Calculated properties

- tetragonal Co₄NbTe₄ [I4/m, #87]: DFT (r2SCAN) mean surface energy of the equilibrium shape 0.25 J/m², share of the equilibrium shape on its main form of face 87 %, flatness of the equilibrium shape 1, elongation of the equilibrium shape 3.98, sphericity of the equilibrium shape 0.70, formation energy of a 5 nm particle -0.100 eV per atom
- hexagonal CsRbV₂F₆ [P6₃/mmc, #194]: r2SCAN+U mean surface energy of the equilibrium shape 0.39 J/m², share of the equilibrium shape on its main form of face 53 %, flatness of the equilibrium shape 1, elongation of the equilibrium shape 2.51, sphericity of the equilibrium shape 0.84, formation energy of a 5 nm particle -2.961 eV per atom
- SnAs3 [R-3m]: r2SCAN+rVV10 mean surface energy of the equilibrium shape 0.52 J/m², share of the equilibrium shape on its main form of face 40 %, flatness of the equilibrium shape 1.78, elongation of the equilibrium shape 1, sphericity of the equilibrium shape 0.87, formation energy of a 5 nm particle 0.048 eV per atom
- RbGaTe2 [C2/c]: r2SCAN+rVV10 mean surface energy of the equilibrium shape 0.31 J/m², share of the equilibrium shape on its main form of face 29 %, flatness of the equilibrium shape 1.37, elongation of the equilibrium shape 1.01, sphericity of the equilibrium shape 0.92, formation energy of a 5 nm particle -0.756 eV per atom
- rhombohedral CuCo₂O₄H [R3̄m, #166]: r2SCAN+U mean surface energy of the equilibrium shape 1.04 J/m², share of the equilibrium shape on its main form of face 47 %, flatness of the equilibrium shape 1.96, elongation of the equilibrium shape 1, sphericity of the equilibrium shape 0.80, formation energy of a 5 nm particle -1.039 eV per atom
- tetragonal NaTa₆Nb₄S₄ [P4/mmm, #123]: DFT (r2SCAN) mean surface energy of the equilibrium shape 0.70 J/m², share of the equilibrium shape on its main form of face 68 %, flatness of the equilibrium shape 4.48, elongation of the equilibrium shape 1, sphericity of the equilibrium shape 0.65, formation energy of a 5 nm particle -0.498 eV per atom
- tetragonal CsFe₆Co₁₄Ga₁₀ [P4̄m2, #115]: DFT (r2SCAN) mean surface energy of the equilibrium shape 0.54 J/m², share of the equilibrium shape on its main form of face 79 %, flatness of the equilibrium shape 6.78, elongation of the equilibrium shape 1, sphericity of the equilibrium shape 0.53, formation energy of a 5 nm particle -0.087 eV per atom
- monoclinic CaIrO₃ [P2₁/c, #14]: DFT (r2SCAN) mean surface energy of the equilibrium shape 1.17 J/m², share of the equilibrium shape on its main form of face 34 %, flatness of the equilibrium shape 1.14, elongation of the equilibrium shape 1.44, sphericity of the equilibrium shape 0.90, formation energy of a 5 nm particle -1.742 eV per atom
- 2H-BaMnO₃ [P6₃/mmc, #194]: r2SCAN+U mean surface energy of the equilibrium shape 0.81 J/m², share of the equilibrium shape on its main form of face 67 %, flatness of the equilibrium shape 1, elongation of the equilibrium shape 2.13, sphericity of the equilibrium shape 0.87, formation energy of a 5 nm particle -2.443 eV per atom
- monoclinic ZrTiNb₂N₅ [Cm, #8]: DFT (r2SCAN) mean surface energy of the equilibrium shape 1.31 J/m², flatness of the equilibrium shape 1.05, elongation of the equilibrium shape 1.07, sphericity of the equilibrium shape 0.83, formation energy of a 5 nm particle -1.334 eV per atom
- SnGe17As2 [R3m]: r2SCAN+rVV10 mean surface energy of the equilibrium shape 0.49 J/m², share of the equilibrium shape on its main form of face 71 %, flatness of the equilibrium shape 4.71, elongation of the equilibrium shape 1
- HfZrO4 [P21/c]: DFT (r2SCAN) mean surface energy of the equilibrium shape 1.32 J/m², share of the equilibrium shape on its main form of face 29 %, flatness of the equilibrium shape 1.02, elongation of the equilibrium shape 1.02, sphericity of the equilibrium shape 0.91, formation energy of a 5 nm particle -3.635 eV per atom
- orthorhombic NaYMnO₄ [Pbcm, #57]: DFT (r2SCAN) mean surface energy of the equilibrium shape 0.73 J/m², share of the equilibrium shape on its main form of face 56 %, flatness of the equilibrium shape 2.53, elongation of the equilibrium shape 1.02, sphericity of the equilibrium shape 0.78, formation energy of a 5 nm particle -2.570 eV per atom
- orthorhombic BaTi₃Sb₄ [Fmmm, #69]: r2SCAN+rVV10 mean surface energy of the equilibrium shape 0.64 J/m², share of the equilibrium shape on its main form of face 62 %, flatness of the equilibrium shape 2.94, elongation of the equilibrium shape 1.06, sphericity of the equilibrium shape 0.74, formation energy of a 5 nm particle -0.628 eV per atom
- hexagonal NaMo₃Se₃ [P6₃/m, #176]: r2SCAN+rVV10 mean surface energy of the equilibrium shape 0.40 J/m², share of the equilibrium shape on its main form of face 85 %, flatness of the equilibrium shape 1, elongation of the equilibrium shape 4.44, sphericity of the equilibrium shape 0.73, formation energy of a 5 nm particle -0.654 eV per atom
- orthorhombic K₃TaTe₄ [Pmn2₁, #31]: r2SCAN+rVV10 mean surface energy of the equilibrium shape 0.24 J/m², flatness of the equilibrium shape 1.16
- orthorhombic SnAs₂ [Pnnm, #58]: DFT (r2SCAN) (remark: with most of the surface rearranged) mean surface energy of the equilibrium shape 0.30 J/m², share of the equilibrium shape on its main form of face 27 %, flatness of the equilibrium shape 1.1, elongation of the equilibrium shape 1.1, sphericity of the equilibrium shape 0.93, formation energy of a 5 nm particle 0.068 eV per atom
- orthorhombic Nb [Pnma, #62]: DFT (r2SCAN) mean surface energy of the equilibrium shape 2.32 J/m², share of the equilibrium shape on its main form of face 25 %, flatness of the equilibrium shape 1.02, elongation of the equilibrium shape 1.01, sphericity of the equilibrium shape 0.96, formation energy of a 5 nm particle 0.358 eV per atom [experimental value: Nb (Im-3m): mean surface energy 2.1 J/m² (high temperature, printed temperature unit doubtful)]
- monoclinic Cs₃Ga₃Te₂S₄ [C2/c, #15]: r2SCAN+rVV10 mean surface energy of the equilibrium shape 0.22 J/m², share of the equilibrium shape on its main form of face 36 %, flatness of the equilibrium shape 1.14, elongation of the equilibrium shape 2.43, sphericity of the equilibrium shape 0.82, formation energy of a 5 nm particle -1.043 eV per atom
- rhombohedral Ca₂LaCu₄ [R3̄m, #166]: r2SCAN+rVV10 mean surface energy of the equilibrium shape 0.72 J/m², share of the equilibrium shape on its main form of face 47 %, flatness of the equilibrium shape 2.48, elongation of the equilibrium shape 1, sphericity of the equilibrium shape 0.83, formation energy of a 5 nm particle 0.052 eV per atom
- orthorhombic Cu₂HgSnTe₄ [Pmn2₁, #31]: r2SCAN+rVV10 mean surface energy of the equilibrium shape 0.38 J/m², share of the equilibrium shape on its main form of face 44 %, flatness of the equilibrium shape 1.3, elongation of the equilibrium shape 1.24, sphericity of the equilibrium shape 0.90, formation energy of a 5 nm particle -0.063 eV per atom
- cubic CoIr₃Ga₂Al₂ [Pn3̄m, #224]: DFT (r2SCAN) mean surface energy of the equilibrium shape 1.69 J/m², flatness of the equilibrium shape 1, elongation of the equilibrium shape 1, sphericity of the equilibrium shape 0.91, formation energy of a 5 nm particle -0.455 eV per atom
- trigonal Li₂Mg₃Al₂Te₂Se₅ [P3̄m1, #164]: r2SCAN+rVV10 mean surface energy of the equilibrium shape 0.30 J/m², share of the equilibrium shape on its main form of face 66 %, flatness of the equilibrium shape 3.41, elongation of the equilibrium shape 1, sphericity of the equilibrium shape 0.70, formation energy of a 5 nm particle -1.066 eV per atom
- rhombohedral KErTe₂ [R3̄m, #166]: r2SCAN+rVV10 mean surface energy of the equilibrium shape 0.42 J/m², share of the equilibrium shape on its main form of face 83 %, flatness of the equilibrium shape 1, elongation of the equilibrium shape 1, sphericity of the equilibrium shape 0.84, formation energy of a 5 nm particle -1.508 eV per atom